Relaxed structures from a DFT study of these cases:
- Al on In's site with added F near the interface of amorphous HfO2 on amorphous In2O3
- Al on In's site near the interface of amorphous HfO2 on amorphous In2O3

They can include metastable forms and reference structures, such as a clean host or a free molecule. Learned potentials proposed many of the starting structures, and made any amorphous part.

A periodic cell (AlFHf40In51O158, charge +2, net moment 1 μB), relaxed in HSE06:
251
Lattice="11 0 0 0 11 0 0 0 26.2338" pbc="T T T"
O 10.839 9.413 0.026
Hf 5.741 5.369 0.291
O 9.508 7.051 0.284
Hf 7.695 8.048 0.259
O 5.78 9.35 0.309
O 0.948 0.757 0.533
In 1.873 5.563 0.57
O 3.994 6.236 0.608
In 9.709 0.123 0.675
O 7.652 0.83 0.766
O 10.795 4.57 0.835
O 2.61 3.548 0.871
O 2.683 9.723 1.062
In 4.068 8.22 1.177
In 0.689 2.707 1.276
In 5.694 0.238 1.429
O 3.774 1.266 1.622
O 6.648 6.905 1.616
O 8.67 9.259 1.694
O 9.797 1.897 1.931
O 5.951 4.28 1.927
In 10.812 8.219 1.886
O 1.63 7.171 1.993
In 7.837 2.847 2.101
In 2.091 0.099 2.461
In 4.323 3.094 2.631
O 6.08 1.85 2.77
O 1.393 4.713 2.937
In 10.326 5.108 3.096
O 0.267 9.983 3.083
O 1.173 1.825 3.183
O 4.263 7.743 3.218
O 8.311 4.607 3.273
O 5.76 10.143 3.299
In 7.541 9.052 3.384
In 6.371 5.823 3.463
In 2.584 6.411 3.701
O 10.215 7.11 3.687
O 4.285 4.994 3.852
In 10.245 1.466 4.015
O 8.306 2.024 4.231
In 1.729 3.373 4.509
O 7.367 7.388 4.45
O 2.674 10.624 4.547
In 6.534 0.804 4.551
O 3.619 2.501 4.569
In 4.257 9.153 4.745
O 10.576 3.556 4.765
O 8.071 10.358 4.899
In 0.853 9.531 5.034
O 2.3 7.99 5.202
In 8.181 3.72 5.516
O 6.54 5.123 5.538
O 1.895 5.293 5.567
In 9.159 7.201 5.579
O 6.163 2.464 5.69
In 4.704 3.979 5.739
O 10.762 0.45 5.766
O 5.082 10.826 6.044
In 3.25 0.999 6.146
O 9.436 5.338 6.417
O 10.451 8.771 6.423
O 1.576 2.43 6.49
O 4.748 8.088 6.545
In 0.262 4.465 6.727
In 9.028 10.375 6.695
In 2.788 6.779 6.889
In 6.135 6.511 7.098
O 7.853 7.849 7.15
Al 0.453 1.226 7.323
O 4.312 5.382 7.28
O 4.188 2.49 7.416
O 8.096 2.699 7.361
O 1.843 0.023 7.618
In 6.214 1.723 7.65
In 5.645 9.579 7.834
F 10.574 2.717 7.866
O 7.413 10.867 8.009
O 10.268 0.114 8.315
O 1.579 5.04 8.264
O 1.729 7.736 8.379
In 2.953 3.568 8.636
In 0.448 9.319 8.575
O 7.228 5.377 8.702
O 4.677 0.114 8.902
In 8.167 7.297 9.136
O 5.956 7.897 9.057
In 8.436 3.443 9.195
O 10.156 5.986 9.405
In 2.69 0.37 9.637
O 1.623 2.184 9.561
O 6.414 2.551 9.604
O 10.136 4.712 9.629
O 9.603 8.846 9.607
In 1.587 6.319 9.935
In 8.718 10.877 9.927
O 3.964 4.386 10.211
In 5.955 4.656 10.19
O 1.441 9.92 10.388
O 9.341 1.99 10.528
In 5.645 0.893 10.71
O 6.741 10.104 10.759
In 0.398 2.854 11.115
O 3.207 7.263 11.101
In 5.736 8.133 11.116
O 7.88 7.441 11.216
O 7.761 4.376 11.305
O 3.713 0.971 11.373
O 1.572 4.759 11.465
O 0.448 7.207 11.466
O 5.654 6.085 11.726
In 9.701 8.324 11.789
In 1.915 8.681 11.984
O 9.081 10.361 11.981
In 3.638 5.42 12.1
O 6.764 1.276 12.395
In 8.271 2.697 12.397
O 10.23 3.728 12.705
In 7.604 5.965 12.746
O 1.1 1.737 12.806
In 3.17 2.119 12.974
In 0.191 5.571 12.958
O 4.413 3.717 13.134
O 5.756 8.793 13.105
In 7.134 10.36 13.119
O 0.174 9.082 13.32
O 9.459 6.834 13.381
O 3.115 9.113 13.562
In 10.196 10.868 13.667
O 9.275 1.68 13.979
O 7.173 3.512 14.177
O 1.472 4.152 14.244
O 3.927 6.148 14.157
O 3.656 1.022 14.63
Hf 0.169 2.699 14.557
O 6.639 6.053 14.57
O 8.761 9.458 14.579
Hf 4.523 8.162 14.746
Hf 5.383 4.333 14.843
O 0.757 6.541 14.751
In 2.234 10.474 14.852
O 6.879 0.397 15.112
O 0.498 0.59 15.148
Hf 10.429 8.034 15.143
Hf 2.396 5.569 15.541
Hf 7.939 2.241 15.599
O 9.682 3.661 15.619
O 6.258 8.484 15.749
O 1.171 8.904 15.738
O 3.554 3.912 15.92
O 3.882 9.785 16.064
Hf 4.924 0.66 16.217
O 9.162 6.531 16.236
O 5.886 2.638 16.262
O 3.335 7.261 16.325
O 9.138 0.819 16.549
Hf 7.125 6.848 16.466
Hf 8.023 10.08 16.468
O 0.908 2.502 16.564
O 5.69 5.364 16.716
O 9.94 9.261 16.847
Hf 9.386 4.743 17.27
Hf 0.088 0.853 17.408
O 1.723 5.105 17.383
Hf 2.221 8.554 17.407
O 8.035 3.247 17.453
O 6.248 10.743 17.474
O 3.633 1.19 17.63
Hf 2.557 3.174 17.654
O 7.753 8.381 17.771
O 1.454 10.447 17.892
Hf 6.238 3.992 18.018
O 0.623 7.51 18.133
O 7.635 5.619 18.247
O 4.386 3.459 18.561
O 10.593 4.454 18.779
Hf 9.864 8.623 18.814
O 8.476 10.377 18.807
O 1.474 1.722 18.932
O 10.059 1.566 19.056
Hf 6.555 9.688 19.134
O 3.156 9.09 19.183
Hf 2.901 0.182 19.38
Hf 1.179 5.838 19.377
O 5.816 7.862 19.401
O 2.116 3.918 19.646
O 3.097 6.335 19.553
O 9.018 7.203 19.909
O 4.957 10.74 19.919
O 6.126 4.449 20.087
Hf 0.21 2.941 20.153
Hf 7.123 6.392 20.225
O 10.461 9.879 20.268
Hf 8.944 0.569 20.455
Hf 4.076 3.651 20.535
Hf 3.995 7.707 20.505
O 7.205 1.771 20.627
O 0.467 7.402 20.653
O 3.624 1.694 20.806
O 7.193 10.215 21.068
O 0.244 4.871 21.198
O 1.889 10.738 21.206
O 8.412 5.112 21.281
O 9.58 2.447 21.38
O 5.431 6.638 21.483
Hf 5.629 0.751 21.563
Hf 0.813 9.073 21.739
Hf 9.887 6.496 21.849
Hf 7.436 3.471 21.852
O 1.049 2.453 22.03
O 3.166 4.684 21.989
O 7.783 7.542 22.032
O 2.757 8.081 22.047
O 5.362 2.825 22.144
O 9.317 0.087 22.411
O 9.995 8.475 22.662
O 4.241 10.89 22.734
Hf 2.459 1.038 22.802
Hf 8.036 9.521 22.915
Hf 1.302 4.395 23.038
O 0.707 6.42 23.146
O 6.426 4.774 23.179
Hf 10.201 1.757 23.333
Hf 6.387 6.801 23.347
O 6.756 0.292 23.534
O 8.202 2.734 23.533
Hf 4.415 4.357 23.617
O 6.12 8.822 23.618
O 0.802 0.546 23.832
O 3.002 2.771 23.799
O 9.325 6.183 23.924
O 1.123 8.97 23.853
O 4.494 6.406 23.953
Hf 2.562 7.253 23.993
O 10.81 3.593 24.186
O 2.487 5.156 24.526
Hf 4.989 10.253 24.539
Hf 10.45 7.81 24.706
O 3.124 0.394 24.846
O 8.549 8.928 24.821
O 3.47 8.839 24.995
O 9.318 1.057 25.061
Hf 7.41 1.737 25.127
O 6.908 6.531 25.34
In 9.43 4.744 25.434
O 5.025 3.785 25.467
Hf 1.685 10.134 25.505
O 5.47 1.025 25.618
O 1.213 7.174 25.601
In 3.594 2.179 25.846
O 7.859 3.577 26.202

A periodic cell (AlFHf40In51O158, net moment 1 μB), relaxed in HSE06:
251
Lattice="11 0 0 0 11 0 0 0 26.2338" pbc="T T T"
O 10.874 9.484 0.035
Hf 7.738 8.1 0.23
Hf 5.799 5.382 0.322
O 9.548 7.115 0.261
O 5.826 9.431 0.281
O 0.059 4.549 0.463
In 1.911 5.624 0.481
O 1.037 0.826 0.603
O 4.048 6.301 0.564
In 9.816 0.244 0.688
O 7.699 0.949 0.801
O 2.743 3.629 1.035
O 2.74 9.665 1.112
In 4.228 8.245 1.229
In 5.732 0.317 1.435
In 0.748 2.879 1.491
O 3.795 1.258 1.635
O 6.629 7.03 1.611
O 8.695 9.348 1.633
In 10.812 8.238 1.895
O 9.867 1.976 1.975
O 5.888 4.423 2.043
O 1.576 7.08 2.035
In 7.881 2.866 2.142
In 2.119 0.112 2.484
In 4.272 3.128 2.668
O 6.077 1.925 2.798
O 1.083 4.578 3.052
O 0.312 9.999 3.104
O 5.791 10.152 3.238
O 1.23 1.818 3.313
O 8.313 4.546 3.335
O 4.327 7.643 3.268
In 7.586 9.071 3.308
In 6.047 6.023 3.518
In 10.223 5.229 3.722
O 10.055 7.334 3.688
In 2.443 6.369 3.759
O 4.074 4.987 3.924
In 10.291 1.459 4.084
O 8.327 1.923 4.23
In 6.553 0.749 4.546
O 7.168 7.505 4.455
O 3.623 2.49 4.615
O 2.744 10.576 4.553
In 1.682 3.353 4.745
In 4.275 9.073 4.803
O 8.117 10.274 4.934
O 10.558 3.394 5.079
In 0.879 9.564 5.087
O 2.281 7.97 5.231
In 8.065 3.723 5.432
O 6.41 5.169 5.525
O 1.618 5.373 5.577
In 8.963 7.49 5.593
O 6.242 2.441 5.686
O 10.872 0.467 5.835
In 4.705 3.915 5.777
O 9.405 5.503 5.796
O 5.158 10.739 6.008
In 3.35 0.911 6.192
O 10.425 8.829 6.471
O 1.801 2.315 6.639
O 4.67 8.045 6.622
In 9.124 10.541 6.71
In 10.952 4.663 6.904
In 2.675 6.72 6.971
In 6.019 6.466 7.217
O 7.701 7.889 7.201
O 4.205 5.309 7.282
O 8.142 2.973 7.407
Al 0.608 1.24 7.522
O 4.343 2.425 7.456
O 1.889 10.857 7.632
In 6.385 1.815 7.689
F 10.606 2.714 7.808
In 5.742 9.53 7.842
O 7.464 10.938 7.994
O 1.589 4.913 8.174
O 10.328 0.13 8.388
O 10.019 6.041 8.488
O 1.589 7.583 8.488
In 2.942 3.45 8.58
In 0.431 9.262 8.599
O 7.161 5.348 8.737
O 4.679 10.993 8.916
In 8.213 7.215 9.135
O 5.939 7.847 9.079
In 8.626 3.572 9.301
O 1.548 2.008 9.418
In 2.715 0.244 9.643
O 9.576 8.845 9.636
O 6.522 2.467 9.665
In 0.857 5.994 9.773
O 10.349 4.444 10.012
In 8.717 10.852 9.96
O 3.97 4.178 10.209
In 5.959 4.503 10.217
O 1.402 9.879 10.422
O 9.305 1.868 10.582
In 5.642 0.826 10.685
O 6.744 10.049 10.763
In 0.33 2.824 11.032
In 5.613 8.03 11.124
O 3.5 7.417 11.239
O 7.886 7.375 11.21
O 7.78 4.302 11.323
O 3.707 0.944 11.352
O 0.419 7.154 11.431
O 1.61 4.769 11.493
O 5.68 5.949 11.729
In 9.679 8.289 11.8
In 1.947 8.578 11.92
In 3.608 5.423 11.972
O 9.044 10.311 12.03
O 6.695 1.231 12.425
In 8.251 2.609 12.394
In 7.623 5.909 12.723
O 1.098 1.751 12.75
O 10.216 3.67 12.795
In 3.164 2.125 12.925
In 0.181 5.513 12.955
O 4.38 3.729 13.124
O 5.77 8.729 13.126
In 7.104 10.309 13.089
O 0.168 9.031 13.305
O 9.469 6.794 13.396
O 3.088 9.087 13.563
In 10.185 10.818 13.676
O 9.244 1.622 13.994
O 7.154 3.482 14.17
O 3.955 6.125 14.164
O 1.466 4.131 14.273
Hf 0.153 2.681 14.514
O 3.657 1.026 14.605
O 6.685 6.029 14.568
O 8.759 9.402 14.612
O 0.778 6.535 14.727
Hf 4.507 8.134 14.712
Hf 5.369 4.343 14.8
In 2.232 10.475 14.801
O 6.872 0.372 15.122
O 0.498 0.585 15.12
Hf 10.438 8.007 15.134
Hf 2.407 5.559 15.519
Hf 7.925 2.228 15.595
O 9.675 3.628 15.632
O 1.162 8.916 15.725
O 6.215 8.458 15.775
O 3.563 3.904 15.922
O 3.85 9.789 16.068
Hf 4.918 0.652 16.194
O 9.184 6.521 16.246
O 5.879 2.625 16.267
O 3.323 7.255 16.321
Hf 7.126 6.842 16.444
Hf 8.03 10.073 16.467
O 9.134 0.812 16.558
O 0.912 2.486 16.564
O 5.686 5.369 16.701
O 9.961 9.283 16.861
Hf 9.386 4.73 17.261
Hf 0.085 0.853 17.396
O 1.729 5.104 17.375
Hf 2.241 8.586 17.369
O 8.025 3.242 17.458
O 6.239 10.738 17.477
O 3.643 1.192 17.629
Hf 2.558 3.176 17.638
O 7.773 8.383 17.764
O 1.458 10.465 17.895
Hf 6.228 3.997 17.996
O 0.646 7.524 18.121
O 7.633 5.62 18.238
O 4.385 3.47 18.558
O 10.598 4.471 18.776
Hf 9.891 8.637 18.806
O 8.48 10.387 18.813
O 1.483 1.731 18.94
O 10.067 1.586 19.045
Hf 6.565 9.697 19.127
O 3.155 9.098 19.175
Hf 2.908 0.197 19.371
Hf 1.191 5.857 19.355
O 5.824 7.869 19.376
O 2.121 3.934 19.64
O 3.117 6.327 19.566
O 9.032 7.215 19.902
O 4.958 10.732 19.93
Hf 0.226 2.959 20.143
O 6.13 4.465 20.08
Hf 7.137 6.405 20.204
O 10.479 9.911 20.256
Hf 8.949 0.595 20.444
Hf 4.083 3.678 20.528
Hf 4.011 7.722 20.483
O 7.208 1.8 20.625
O 0.48 7.434 20.638
O 3.663 1.715 20.785
O 7.195 10.248 21.065
O 0.264 4.914 21.188
O 1.907 10.778 21.215
O 8.415 5.142 21.29
O 9.592 2.471 21.365
O 5.459 6.668 21.469
Hf 5.626 0.779 21.55
Hf 0.834 9.109 21.723
Hf 7.432 3.501 21.849
Hf 9.898 6.536 21.844
O 1.091 2.487 22.003
O 3.185 4.707 21.994
O 7.799 7.582 22.021
O 2.779 8.118 22.023
O 5.365 2.856 22.152
O 9.324 0.118 22.398
O 10.018 8.518 22.646
Hf 2.461 1.075 22.83
O 4.252 10.949 22.751
Hf 8.046 9.557 22.904
Hf 1.314 4.443 23.015
O 6.432 4.804 23.186
O 0.723 6.479 23.158
Hf 10.211 1.789 23.319
Hf 6.409 6.833 23.342
O 6.777 0.326 23.548
O 8.192 2.767 23.527
Hf 4.425 4.391 23.633
O 6.142 8.857 23.619
O 0.808 0.616 23.846
O 2.997 2.814 23.839
O 1.157 9.053 23.825
O 9.337 6.248 23.913
O 4.507 6.449 23.911
O 10.764 3.652 24.031
Hf 2.602 7.324 23.973
O 2.498 5.215 24.524
Hf 5.026 10.314 24.548
Hf 10.487 7.873 24.69
O 8.588 8.982 24.8
O 3.14 0.43 24.884
O 3.52 8.898 24.957
O 9.336 1.131 25.071
Hf 7.424 1.805 25.145
O 6.925 6.572 25.34
In 9.477 4.771 25.394
O 5.026 3.832 25.491
O 5.494 1.097 25.625
O 1.294 7.341 25.6
Hf 1.752 10.117 25.566
In 3.566 2.219 25.904
O 7.845 3.682 26.216

A periodic cell (AlFHf40In51O158, charge +3), relaxed in HSE06:
251
Lattice="11 0 0 0 11 0 0 0 26.2338" pbc="T T T"
O 10.834 9.433 0.025
Hf 5.729 5.379 0.285
O 9.51 7.069 0.291
Hf 7.698 8.058 0.254
O 5.788 9.369 0.306
O 0.952 0.776 0.547
In 1.866 5.571 0.538
O 3.983 6.246 0.611
In 9.711 0.144 0.679
O 7.652 0.853 0.778
O 10.799 4.583 0.829
O 2.619 3.561 0.897
In 4.083 8.241 1.141
O 2.656 9.709 1.076
In 0.69 2.726 1.302
In 5.695 0.256 1.429
O 3.767 1.265 1.624
O 6.643 6.923 1.62
O 8.664 9.271 1.699
O 9.795 1.914 1.942
O 5.943 4.291 1.925
In 10.788 8.242 1.885
O 1.558 7.133 1.995
In 7.829 2.854 2.093
In 2.076 0.113 2.454
In 4.299 3.108 2.622
O 6.067 1.867 2.78
O 1.362 4.698 2.975
In 10.316 5.147 3.078
O 0.238 10.012 3.092
O 1.16 1.834 3.214
O 4.237 7.755 3.187
O 8.316 4.614 3.268
O 5.763 10.15 3.299
In 6.371 5.824 3.444
In 7.539 9.046 3.386
In 2.573 6.413 3.673
O 10.173 7.142 3.704
O 4.266 5.004 3.849
In 10.232 1.457 4.019
O 8.3 2.027 4.243
In 6.537 0.807 4.547
In 1.703 3.38 4.546
O 7.329 7.393 4.477
O 2.66 10.639 4.546
O 3.597 2.509 4.576
In 4.248 9.173 4.699
O 10.537 3.572 4.822
O 8.079 10.356 4.905
In 0.836 9.55 5.033
O 2.279 8.008 5.159
In 8.198 3.73 5.51
O 6.542 5.102 5.509
O 1.875 5.309 5.607
In 9.137 7.24 5.594
O 6.16 2.454 5.705
In 4.7 3.973 5.723
O 10.753 0.471 5.795
O 5.072 10.832 6.038
In 3.234 1.001 6.141
O 1.567 2.455 6.547
O 9.405 5.393 6.47
O 4.736 8.096 6.504
O 10.457 8.779 6.458
In 0.23 4.494 6.728
In 9.025 10.394 6.709
In 2.819 6.836 6.828
In 6.131 6.517 7.014
O 7.774 7.948 7.138
O 4.301 5.401 7.235
Al 0.441 1.237 7.364
O 4.168 2.5 7.412
O 8.056 2.76 7.392
O 1.841 0.021 7.62
In 6.178 1.723 7.655
In 5.631 9.594 7.793
F 10.543 2.739 7.916
O 7.409 10.893 8.028
O 10.273 0.103 8.342
O 1.427 4.979 8.375
O 1.805 7.718 8.389
In 2.881 3.552 8.584
In 0.454 9.278 8.572
O 7.208 5.473 8.678
O 4.689 0.136 8.886
O 5.84 7.948 9.088
O 10.069 6.051 9.237
In 7.966 7.472 9.154
In 8.378 3.384 9.255
In 2.702 0.347 9.625
O 1.611 2.154 9.568
O 6.329 2.599 9.606
O 9.581 8.828 9.592
O 10.052 4.973 9.782
In 1.877 6.298 9.949
In 8.722 10.867 9.943
O 3.862 4.635 10.066
In 5.898 4.712 10.1
O 1.45 9.899 10.375
O 9.344 1.974 10.531
In 5.649 0.88 10.711
O 6.729 10.081 10.775
In 0.445 2.773 11.159
O 7.798 4.361 11.207
O 3.334 7.337 11.192
O 7.849 7.462 11.232
In 5.591 8.118 11.161
O 0.5 7.17 11.344
O 3.713 0.994 11.354
O 1.642 4.747 11.508
O 5.676 6.026 11.724
In 9.726 8.283 11.758
In 1.9 8.686 12
O 9.098 10.328 11.977
In 3.674 5.39 12.161
O 6.798 1.262 12.369
In 8.283 2.701 12.405
O 10.256 3.706 12.652
In 7.614 5.957 12.724
O 1.125 1.682 12.834
In 0.23 5.548 12.935
In 3.189 2.091 13.001
O 4.452 3.676 13.116
O 5.743 8.778 13.126
In 7.141 10.33 13.098
O 9.493 6.78 13.32
O 0.168 9.033 13.296
O 3.108 9.114 13.575
In 10.196 10.83 13.678
O 9.301 1.664 13.969
O 7.196 3.491 14.152
O 1.486 4.114 14.246
O 3.959 6.12 14.175
O 3.676 0.995 14.641
Hf 0.184 2.667 14.58
O 6.682 6.018 14.562
O 8.779 9.412 14.58
O 0.783 6.521 14.721
Hf 5.407 4.314 14.849
Hf 4.515 8.163 14.774
In 2.243 10.464 14.885
O 6.9 0.372 15.095
O 0.495 0.555 15.156
Hf 10.447 8.005 15.151
Hf 2.405 5.541 15.549
Hf 7.958 2.218 15.592
O 9.696 3.644 15.608
O 6.259 8.458 15.75
O 1.182 8.873 15.738
O 3.571 3.89 15.913
O 3.891 9.768 16.084
Hf 4.943 0.649 16.227
O 5.907 2.622 16.247
O 9.188 6.516 16.221
O 3.335 7.239 16.329
O 9.147 0.804 16.543
Hf 7.145 6.83 16.458
Hf 8.039 10.06 16.467
O 0.921 2.47 16.563
O 5.71 5.346 16.708
O 9.959 9.255 16.851
Hf 9.401 4.727 17.266
Hf 0.093 0.826 17.421
O 8.049 3.232 17.442
O 1.724 5.079 17.378
Hf 2.226 8.531 17.423
O 6.267 10.73 17.469
O 3.647 1.181 17.63
Hf 2.57 3.151 17.66
O 7.767 8.364 17.762
O 1.471 10.43 17.886
Hf 6.258 3.981 18.022
O 0.625 7.487 18.128
O 7.654 5.606 18.239
O 4.4 3.455 18.555
O 10.6 4.439 18.777
Hf 9.875 8.613 18.82
O 8.485 10.363 18.806
O 1.481 1.705 18.932
O 10.064 1.557 19.055
Hf 6.564 9.677 19.135
O 3.161 9.078 19.191
Hf 2.911 0.17 19.386
Hf 1.182 5.824 19.382
O 5.824 7.853 19.401
O 3.1 6.327 19.543
O 2.125 3.904 19.644
O 9.022 7.197 19.912
O 4.966 10.733 19.912
O 6.138 4.445 20.082
Hf 0.216 2.929 20.155
Hf 7.131 6.386 20.226
O 10.473 9.877 20.264
Hf 8.945 0.564 20.456
Hf 4.084 3.649 20.533
Hf 4.002 7.691 20.506
O 7.209 1.77 20.624
O 0.471 7.398 20.646
O 3.637 1.69 20.799
O 7.198 10.214 21.065
O 0.252 4.866 21.194
O 1.896 10.737 21.208
O 8.419 5.109 21.287
O 9.585 2.441 21.378
O 5.438 6.624 21.483
Hf 5.631 0.752 21.556
Hf 0.82 9.069 21.735
Hf 7.441 3.469 21.853
Hf 9.893 6.495 21.851
O 1.055 2.449 22.031
O 3.171 4.682 21.989
O 7.785 7.541 22.032
O 2.764 8.076 22.045
O 5.365 2.828 22.142
O 9.32 0.085 22.411
O 10 8.475 22.659
O 4.243 10.894 22.733
Hf 2.46 1.037 22.808
Hf 8.038 9.52 22.913
Hf 1.306 4.395 23.036
O 0.712 6.42 23.142
O 6.432 4.771 23.187
Hf 10.204 1.755 23.334
Hf 6.391 6.8 23.348
O 6.757 0.294 23.533
O 8.208 2.736 23.533
Hf 4.421 4.356 23.615
O 6.121 8.823 23.617
O 0.805 0.551 23.843
O 3.002 2.773 23.803
O 1.131 8.978 23.847
O 9.329 6.189 23.93
O 4.498 6.403 23.957
Hf 2.567 7.258 23.99
O 10.812 3.594 24.181
O 2.483 5.16 24.532
Hf 4.997 10.264 24.534
Hf 10.45 7.82 24.704
O 8.55 8.934 24.819
O 3.127 0.393 24.852
O 3.478 8.839 25.007
O 9.316 1.06 25.063
Hf 7.41 1.743 25.125
O 6.905 6.539 25.345
In 9.43 4.738 25.423
O 5.016 3.791 25.473
Hf 1.684 10.135 25.508
O 5.471 1.036 25.618
O 1.218 7.199 25.594
In 3.586 2.184 25.849
O 7.858 3.584 26.2

A periodic cell (Hf40In52O158), relaxed in r2SCAN:
250
Lattice="11 0 0 0 11 0 0 0 26.2338" pbc="T T T"
O 9.543 7.109 0.222
Hf 7.699 8.107 0.222
Hf 5.851 5.34 0.291
O 5.827 9.4 0.296
O 1.018 0.844 0.544
O 0.02 4.606 0.524
In 1.92 5.632 0.495
O 4.089 6.246 0.536
In 9.759 0.229 0.686
O 7.634 1.023 0.846
O 2.744 3.634 0.98
O 2.706 9.721 1.054
In 4.112 8.22 1.176
In 0.75 2.868 1.405
In 5.708 0.306 1.485
O 3.798 1.275 1.609
O 6.737 6.931 1.609
O 8.655 9.363 1.61
In 10.829 8.255 1.831
O 9.854 2 1.905
O 5.941 4.295 1.967
O 1.675 7.195 1.978
In 7.829 2.868 2.172
In 2.119 0.139 2.449
In 4.245 3.127 2.676
O 6.013 1.907 2.95
O 1.235 4.703 2.983
O 0.238 10.087 3.032
O 1.283 1.881 3.249
O 4.338 7.651 3.199
O 8.301 4.618 3.312
In 7.5 9.022 3.281
O 5.725 10.151 3.299
In 6.289 5.837 3.494
In 10.287 5.243 3.62
O 10.109 7.354 3.644
In 2.561 6.4 3.708
In 10.302 1.368 3.942
O 4.219 4.954 3.944
O 8.322 1.916 4.179
O 7.166 7.451 4.485
O 2.693 10.595 4.512
In 6.557 0.779 4.662
O 3.644 2.466 4.682
In 1.701 3.453 4.67
In 4.28 9.104 4.734
O 10.533 3.383 4.802
O 8.042 10.222 4.908
In 0.825 9.514 5.01
O 2.323 8.01 5.168
In 8.348 3.651 5.477
O 6.592 5.021 5.542
In 9.006 7.447 5.54
O 1.631 5.438 5.573
O 10.742 0.374 5.722
In 4.87 3.805 5.81
O 9.524 5.495 5.834
O 6.616 2.406 6.123
O 5.107 10.834 6.113
In 3.151 0.908 6.159
O 4.718 7.992 6.537
O 10.461 8.75 6.493
O 1.642 2.748 6.685
In 9.027 10.358 6.691
In 2.771 6.746 6.893
In 0.055 4.704 7
In 6.112 6.402 7.127
O 7.789 7.786 7.23
O 4.288 5.244 7.275
O 4.191 2.348 7.415
O 9.636 3.081 7.476
In 0.239 1.524 7.577
O 1.877 10.948 7.657
In 5.993 1.375 7.815
In 5.644 9.383 7.892
O 7.383 10.735 8.038
O 1.67 5.092 8.276
O 10.09 0.024 8.442
O 1.777 7.761 8.416
In 2.944 3.539 8.539
O 7.288 5.172 8.64
In 0.428 9.293 8.577
O 10.224 5.849 8.94
O 4.67 10.988 9.005
In 8.338 7.067 9.137
O 5.9 7.67 9.071
In 8.56 3.445 9.274
O 1.416 2.18 9.445
O 6.579 2.405 9.561
In 2.627 0.363 9.657
O 9.599 8.747 9.653
In 1.454 6.294 9.921
O 10.089 4.779 9.982
In 8.587 10.746 9.96
In 5.952 4.538 10.15
O 3.975 4.15 10.229
O 1.351 9.941 10.462
O 9.359 1.923 10.61
In 5.575 0.847 10.835
O 6.655 10.012 10.83
In 0.302 2.929 11.086
O 3.195 7.208 11.094
In 5.705 8.027 11.115
O 7.865 7.32 11.192
O 7.691 4.278 11.345
O 3.598 1.087 11.382
O 1.584 4.703 11.503
O 0.415 7.16 11.489
O 5.632 5.976 11.713
In 9.658 8.266 11.8
In 1.923 8.635 11.975
O 9.031 10.303 12.009
In 3.626 5.344 12.054
In 8.238 2.621 12.424
O 6.723 1.196 12.488
O 0.925 1.619 12.769
O 10.187 3.715 12.796
In 7.586 5.883 12.759
In 0.146 5.55 12.943
In 3.015 2.2 13.039
O 5.778 8.672 13.147
O 4.426 3.675 13.163
In 7.164 10.261 13.199
O 0.172 9.074 13.316
In 10.429 0.01 13.357
O 9.425 6.825 13.418
O 3.127 9.081 13.573
O 9.242 1.617 14.011
O 7.175 3.54 14.197
O 1.544 3.997 14.213
O 3.914 6.103 14.153
O 3.617 1.026 14.63
Hf 0.109 2.68 14.601
O 6.606 6.08 14.587
O 8.728 9.382 14.633
O 0.725 6.474 14.745
Hf 4.527 8.101 14.737
Hf 5.362 4.334 14.848
In 2.222 10.449 14.855
O 6.86 0.388 15.141
Hf 10.403 8.067 15.132
O 0.471 0.568 15.154
Hf 2.375 5.54 15.524
Hf 7.91 2.233 15.61
O 9.666 3.679 15.626
O 1.181 8.85 15.722
O 6.199 8.487 15.817
O 3.547 3.894 15.939
O 3.856 9.765 16.087
Hf 4.905 0.642 16.207
O 5.868 2.632 16.269
O 9.173 6.56 16.25
O 3.326 7.204 16.333
Hf 7.12 6.866 16.469
Hf 8.045 10.098 16.471
O 9.111 0.856 16.585
O 0.87 2.483 16.594
O 5.675 5.379 16.736
O 10.002 9.37 16.869
Hf 9.378 4.766 17.276
Hf 0.063 0.804 17.403
O 1.686 5.086 17.366
Hf 2.243 8.539 17.391
O 8.026 3.26 17.46
O 6.233 10.754 17.488
O 3.635 1.195 17.634
Hf 2.541 3.159 17.656
O 7.81 8.399 17.759
O 1.481 10.441 17.867
Hf 6.228 4.001 18.02
O 0.622 7.509 18.112
O 7.637 5.636 18.248
O 4.376 3.467 18.556
O 10.574 4.472 18.789
Hf 9.888 8.647 18.802
O 8.472 10.404 18.813
O 1.467 1.706 18.948
O 10.05 1.587 19.048
Hf 6.558 9.702 19.13
O 3.146 9.091 19.181
O 5.819 7.863 19.334
Hf 2.903 0.185 19.374
Hf 1.173 5.849 19.362
O 3.103 6.332 19.519
O 2.107 3.924 19.636
O 9.034 7.222 19.893
O 4.947 10.729 19.929
Hf 0.209 2.951 20.144
O 6.122 4.471 20.086
Hf 7.133 6.416 20.204
O 10.482 9.919 20.24
Hf 8.928 0.609 20.442
Hf 4.076 3.667 20.53
Hf 4.005 7.709 20.471
O 7.188 1.805 20.594
O 0.486 7.43 20.627
O 3.637 1.714 20.79
O 7.186 10.25 21.06
O 0.258 4.912 21.188
O 1.893 10.779 21.204
O 8.42 5.143 21.267
O 9.56 2.497 21.368
O 5.451 6.673 21.451
Hf 5.62 0.776 21.566
Hf 0.831 9.108 21.706
Hf 7.436 3.502 21.829
Hf 9.893 6.534 21.833
O 1.062 2.482 22.001
O 3.173 4.726 21.968
O 7.784 7.597 21.993
O 2.777 8.109 22.009
O 5.356 2.855 22.15
O 9.316 0.132 22.396
O 10.008 8.532 22.62
O 4.228 10.921 22.731
Hf 2.444 1.073 22.819
Hf 8.038 9.568 22.897
Hf 1.306 4.438 23.021
O 6.432 4.817 23.153
O 0.707 6.477 23.152
Hf 10.179 1.806 23.333
Hf 6.412 6.842 23.329
O 6.746 0.346 23.511
O 8.169 2.775 23.519
Hf 4.425 4.404 23.608
O 6.132 8.863 23.61
O 2.979 2.827 23.802
O 1.157 9.063 23.797
O 0.782 0.626 23.855
O 9.302 6.268 23.873
O 4.502 6.46 23.884
Hf 2.596 7.324 23.962
O 10.757 3.664 24.059
O 2.498 5.218 24.518
Hf 5.015 10.31 24.541
Hf 10.474 7.884 24.664
O 3.132 0.439 24.842
O 8.572 8.992 24.785
O 3.514 8.886 24.963
O 9.272 1.134 25.074
Hf 7.376 1.862 25.155
O 6.924 6.577 25.31
O 5.07 3.792 25.431
In 9.46 4.839 25.415
Hf 1.712 10.16 25.523
O 5.484 1.067 25.624
O 1.274 7.338 25.581
In 3.578 2.223 25.871
O 7.811 3.735 26.178
O 10.843 9.496 26.219
